Simulation summary

A C atom (bonded to 3 H and C) of intact adsorbed acetic acid on aminated monoclinic HfO<sub>2</sub>(001) slab with 3.8 NH<sub>2</sub> and 3.8 OH per nm², both in bridge sites (coverage = 0.95/nm2) was studied in r²SCAN ΔSCF on r²SCAN+rVV10 geometries (remark: its lab check passed, but had no case like this; the surface is metastable, as it has a lower form; at best metastable, as a reacted form is lower; a bond of the surface opens), where its C 1s core ionization energy (relative to the vacuum level of the surface with no adsorbate, calibrated using one experimental peak) equals 289.72 eV. Within LAK on r²SCAN geometries, an O atom (bonded to 1 In, 1 Ga and 1 Zn; 3.71 Å from the defect) at an O vacancy holding one H (charge +1; as H on metal; the missing O was bonded to 1 In, 1 Ga and 1 Zn; nearest metals In at 2.1 Å, Zn at 2.4 Å, Ga at 3.3 Å, In at 3.5 Å and Zn at 3.7 Å) in low-density amorphous InGaZnO<sub>4</sub> (5.24 g/cm³) (remark: such values missed their lab check; a learned potential made the glass; includes a lasting rearrangement of the glass) is found to have a NQCC C_Q for ¹⁷O of 5.20 MHz. Within r²SCAN+rVV10//rev-vdW-DF2, the reaction Mo(C2H5)Cp2Cl* + H* → MoCp2Cl* + C2H6* on Mo(110) (remark: this method puts whole depositions too far uphill) is found to have a ΔE of reaction with adsorbates at infinite separation of 0.25 eV. antipolar orthorhombic (Pbca) Hf0.5Zr0.5O2 with Ge on 6.25% of the cation sites (clamped to the polar phase's (001) plane at -2% biaxial strain, in its own lowest orientation, one quasi-random Hf15Zr15Ge2O64 cell) was studied in r2SCAN (remark: not checked against measurements), where its energy above the polar Pca2_1 film equals -4.3 meV per formula unit. Within rev-vdW-DF2, free-standing ML h-BN containing the Ge_B–H adatom complex (remark: such values missed their lab check) is found to have a (0/+) donor level above the valence band of -0.83 eV, a vacuum-referenced (+1/0) charge transition level of -6.80 eV, a (-/0) acceptor level above the valence band of 4.59 eV and a vacuum-referenced (0/-1) charge transition level of -1.39 eV. Within r2SCAN, an O atom (bonded to 2 In and 2 Ga; 3.56 Å from the defect) at interstitial H (charge +1; as a hydroxyl; nearest metals Ga at 2.5 Å, Zn at 2.7 Å, In at 2.8 Å, Ga at 3.4 Å and Ga at 3.4 Å) in non-crystalline In–Ga–Zn oxide with [In]:[Ga]:[Zn] = 1:3:2 (remark: such values missed their lab check; a learned potential made the glass) is found to have a NQCC C_Q for ¹⁷O of -2.33 MHz and an asymmetry parameter of the nuclear quadrupole interaction of 0.52. Within r²SCAN+rVV10, the reaction SiHCl(g) → SiHCl* (addition to dangling bonds; the Si atom bridges the two sites) at the two atoms of one dimer (bare Ge and bare Ge) on clean Si(001)-(2×1) surface (in-plane supercell area 2.36 nm²) is found to have a R_Si–Ge (product, shorter of two bonds formed) of 2.34 Å and a R_Si–Ge (product, longer of two bonds formed) of 2.35 Å. Within transition-state theory on rev-vdW-DF2//r²SCAN+rVV10, bis(ethylcyclopentadienyl)ruthenium adsorbed on a full inhibitor layer of (dimethylamino)trimethylsilane (bound by SiMe3(NMe2) + H* → SiC3H9* + C2H7N; 2.0 per nm²) on β-Si<sub>3</sub>N<sub>4</sub>(0001) surface terminated with 6.0 OH nm⁻² and 6.0 NH nm⁻² (surface cell area 1.50 nm², p = 10 Pa) (remark: not checked against measurements; the slab has a lower form; with estimated vibrations) is found to have a log10 θ<sub>eq</sub> of the intact molecule at 250 °C, neglecting reactions of -9.8.